Computed values

According to DFT-r2SCAN, Pd2HfIn in P4/mmm has a magnitude of the Hf quadrupole coupling constant of 621 MHz, a highest pure quadrupole resonance frequency of hafnium of 133 MHz, a zz component of the In electric-field-gradient tensor in its principal axis system of -15.8 ×10²¹ V/m², an asymmetry parameter of the electric field gradient at In of 0.00, a magnitude of the In quadrupole coupling constant of 296 MHz and a highest pure quadrupole resonance frequency of indium of 49.3 MHz.
According to DFT-r2SCAN, SrCoNiAs2 in I-4m2 has a zz component of the As electric-field-gradient tensor in its principal axis system of 4.84 ×10²¹ V/m², an asymmetry parameter of the electric field gradient at As of 0.12, a magnitude of the As quadrupole coupling constant of 36.4 MHz and a highest pure quadrupole resonance frequency of arsenic of 18.2 MHz.